Computed values

According to r2SCAN, Li on Zn's site next to a vacancy of O in InGaZnO4 (space group P2/m) (Ga and Zn ordered in rows, charge -1, on the O site with 1 Zn at 1.98 Å and 3 In at 2.15 to 2.17 Å, atom: O with 2 Ga at 1.86 to 2.10 Å, 1 Li at 1.92 Å and 1 Zn at 1.95 Å, 1.9 Å from the defect) (remark: the vacancy's electrons may be shared out unevenly) has a Bader charge of O (ground state) of -1.34 e and a change in the Bader charge of O (from the perfect crystal) of -0.04 e.
At the r2SCAN level, the As_O defect in quartz (silicon(IV) oxide) (space group P3221) (charge -1, atom: O with 2 Si at 1.59 to 1.64 Å, 3.0 Å from the defect) shows a Bader charge of O (ground state) of -1.63 e and a change in the Bader charge of O (from the perfect crystal) of -0.01 e.
According to r2SCAN on r2SCAN+rVV10 geometries, a surface O atom (bonded to H and 2 Hf; donating an H bond to S; 0.1 Å above the adsorbate-free surface's top heavy atom) beside reacted EtSH (split into C2H5S (on Hf) and H (on O)) on bare monoclinic-phase HfO2 (-111) substrate (adsorbed at a surface density of 0.76 × 10¹⁴ per cm²) (remark: other products may be lower) has a Bader charge of O (ground state) of -1.33 e and a Bader charge of O (with the core hole, counting its charge) of -0.83 e.
According to r2SCAN, F_O–C_Al in sapphire (aluminum(III) oxide) (charge +2, atom: O with 1 C at 1.31 Å and 1 Al at 2.03 Å, 1.3 Å from the defect) has a Bader charge of O (ground state) of -1.38 e and a change in the Bader charge of O (from the perfect crystal) of 0.29 e.